DFT results

[vdW-DF] Sc6NiZn5 [Cmmm], neutral Sc vacancy (next to 1 Ni, 6 Sc and 7 Zn), 36-atom cell, from the pure elements (remark: doubtful: it includes the strain energy of another functional's geometry): defect formation energy = 1.64 eV
[PET-MAD-S 1.6 (machine-learned potential)] Ti2Pt9In [P4/mmm], neutral Pt vacancy (site 4 of 4), 24-atom cell, from the pure elements: defect formation energy = 1.50 eV
[WC] ordered Mg₀.₃₇₅Zn₀.₆₂₅O [R3m, no. 160], neutral vacancy on the zinc sublattice (site 4 of 5), 48 atoms per supercell, pure elements as reference (remark: doubtful: it includes the strain energy of another functional's geometry): defect formation energy = 6.05 eV
[DFT-LDA] AgGaBr₂I₂ [P1, no. 1], neutral silver on the iodine site (site 2 of 2), 30 atoms per supercell, pure elements as reference (remark: doubtful: it includes the strain energy of another functional's geometry): defect formation energy = 2.85 eV
[PET-OMat-S (machine-learned potential)] RuCo₂CuAl₄ [P4/mmm, no. 123], neutral vacancy on the ruthenium sublattice, 32 atoms per supercell, pure elements as reference: defect formation energy = 1.94 eV
[r2SCAN meta-GGA] CsSnF₃ [Pnma, no. 62], neutral vacancy on the fluorine sublattice (site 1 of 3), 40 atoms per supercell, pure elements as reference: defect formation energy = 5.26 eV
[OFR2] SnSi₅ [Cmc2₁, no. 36], neutral lithium in an interstitial position, 36-atom supercell, Sn-rich conditions (remark: doubtful: it includes the strain energy of another functional's geometry): defect formation energy = -0.15 eV
[BEEF-vdW] Ag₇In₆ [R3̄m, no. 166], neutral vacancy on the silver sublattice (6-fold site), 26-atom supercell, Ag-rich conditions (remark: doubtful: it includes the strain energy of another functional's geometry): defect formation energy = 0.15 eV
[SCAN+rVV10] BaGa₂O₄ [Ama2, no. 40], neutral vacancy on the barium sublattice, 42 atoms per supercell, pure elements as reference (remark: doubtful: it includes the strain energy of another functional's geometry): defect formation energy = 10.25 eV
[HSE06 hybrid DFT] CoAl₃ [P3̄m1, no. 164], neutral vacancy on the aluminum sublattice (12-fold site), 36-atom supercell, Al-rich conditions (remark: doubtful: it includes the strain energy of another functional's geometry): defect formation energy = 0.50 eV
[vdW-DF-C09] Cr₄AgZnS₈ [I4̄m2, no. 119], neutral silver on the chromium site, 28 atoms per supercell, pure elements as reference (remark: doubtful: it includes the strain energy of another functional's geometry): defect formation energy = 2.78 eV
[PET-OMat-S (machine-learned potential)] Rb₂NbBr₄I₂ [I4/mmm, no. 139], neutral vacancy on the iodine sublattice, 36 atoms per supercell, pure elements as reference: defect formation energy = 1.38 eV
[vdW-DF-cx] MgAg₆Bi [P6̄m2, no. 187], neutral vacancy on the silver sublattice (site 2 of 2), 24 atoms per supercell, pure elements as reference (remark: doubtful: it includes the strain energy of another functional's geometry): defect formation energy = 0.67 eV
[HSE06 hybrid DFT] ordered GaP₀.₈₇₅As₀.₁₂₅ [R3, no. 146], neutral arsenic on the gallium site (site 3 of 4), 32 atoms per supercell, pure elements as reference (remark: doubtful: it includes the strain energy of another functional's geometry): defect formation energy = 1.71 eV
[r2SCAN meta-GGA] LaBiAl₂O₆ [R3, no. 146], neutral lanthanum on the aluminum site (site 2 of 2), 40 atoms per supercell, pure elements as reference: defect formation energy = 4.74 eV
[SOGGA] Nb4ZnSi [P4/mcc], neutral Zn-on-Si antisite, 24-atom cell, from the pure elements (remark: doubtful: it includes the strain energy of another functional's geometry): defect formation energy = 2.10 eV